Simulation summary

1. wurtzite AlN in P63mc, Tc on Al's site, charge -2, spin 2, about Cs symmetry, nucleus: N with 3 Al at 1.81 to 1.82 Å and 1 Tc at 2.28 Å, 2.28 Å from the atom with the most spin, mean of 2 alike: HSE06 hybrid DFT a_iso(¹⁴N) 3.41 MHz, nitrogen-14 anisotropic hyperfine parameter (A∥ − a)/2 -0.39 MHz, ¹⁴N nuclear quadrupole coupling constant -0.49 MHz, η 0.85, net unpaired spin inside the atomic Voronoi polyhedron 0.102 electrons, s contribution to the site's PAW-sphere spin magnetisation 0.005 electrons
2. cubic boron nitride, boron-site magnesium, charge 0, spin 1/2, about C3v symmetry, nucleus: N with 4 B at 1.56 Å, 4.85 Å from the atom with the most spin, mean of 3 alike: DD-PBE0 on HSE06 geometries a_iso(¹⁴N) 0.84 MHz, nitrogen-14 anisotropic hyperfine parameter (A∥ − a)/2 0.79 MHz, ¹⁴N nuclear quadrupole coupling constant 0.07 MHz, net unpaired spin inside the atomic Voronoi polyhedron 0.011 electrons
3. wurtzite gallium mononitride in P63mc, hexagonal, gallium-site tin neighboring gallium-site calcium, charge +1, spin 1/2, about C1 symmetry, nucleus: N with 3 Ga at 1.95 to 1.99 Å and 1 Ca at 2.24 Å, with the most spin: r2SCAN on HSE06 geometries (remark: in a test radical the isotropic part was over 25% off the all-electron value) a_iso(¹⁴N) 43.8 MHz, nitrogen-14 anisotropic hyperfine parameter (A∥ − a)/2 30.8 MHz
4. beta-trisilicon tetranitride, silicon-site titanium neighboring antisite silicon on the nitrogen sublattice, charge +2, spin 3/2, on the N site with 3 Si at a mean 1.74 Å, about Cs symmetry, nucleus: N with 3 Si at 1.72 to 1.76 Å, 3.34 Å from the atom with the most spin, mean of 2 alike: r2SCAN on HSE06 geometries (remark: the ground state is unsure; in a test radical the isotropic part was over 25% off the all-electron value) a_iso(¹⁴N) 5.55 MHz, nitrogen-14 anisotropic hyperfine parameter (A∥ − a)/2 0.59 MHz
5. cubic diamond (carbon), nitrogen at a substitutional site neighboring aluminum at a substitutional site, charge -1, spin 1/2, about Cs symmetry, nucleus: N with 2 C at 1.41 Å and 1 Al at 1.71 Å, part of the defect, 1.99 Å from the atom with the most spin: HSE06 hybrid DFT a_iso(¹⁴N) 114 MHz, nitrogen-14 anisotropic hyperfine parameter (A∥ − a)/2 11.4 MHz, ¹⁴N nuclear quadrupole coupling constant 4.55 MHz, η 0.84, net unpaired spin inside the atomic Voronoi polyhedron 0.210 electrons, s contribution to the site's PAW-sphere spin magnetisation 0.037 electrons
6. Si2N2O in Cmc21, Al on Si's site next to N on O's site, charge 0, spin 1, about C1 symmetry, nucleus: N with 3 Si at 1.69 to 1.74 Å, 2.74 Å from the atom with the most spin: PBEsol on HSE06 geometries a_iso(¹⁴N) 0.41 MHz, nitrogen-14 anisotropic hyperfine parameter (A∥ − a)/2 1.75 MHz, ¹⁴N nuclear quadrupole coupling constant -1.60 MHz, net unpaired spin inside the atomic Voronoi polyhedron 0.063 electrons